1. Y₃FeAlS₇ (space group P6₃, #173): r²SCAN shifted to the HSE06 gap computed E_onset − E_g 0.36 eV, photon energy hν at the 10 per micron onset of direct absorption 3.61 eV, α at 589 nm (direct transitions only) 0.00 per μm, photovoltaic efficiency limit of a 0.5 μm film from direct optical transitions 3.6 %
2. Sc₇V₉O₂₄ (space group P1, #1): r²SCAN+U shifted to the HSE06 gap computed E_onset − E_g 0.05 eV, photon energy hν at the 10 per micron onset of direct absorption 5.03 eV, α at 589 nm (direct transitions only) 0.00 per μm, photovoltaic efficiency limit of a 0.5 μm film from direct optical transitions 10.4 %